Simulation summary

We ran r2SCAN on HSE06 geometries on a substitutional technetium impurity at the titanium site (Tc$_{\mathrm{Ti}}$) in rutile titanium dioxide (charge -1, spin 1, about D2h symmetry, nucleus: Tc with 6 O at 2.00 to 2.05 Å, part of the defect and with the most spin) (remark: not checked against measurements) and found that its ⁹⁹Tc quadrupole coupling χ = eQV_zz/h is -17.0 MHz.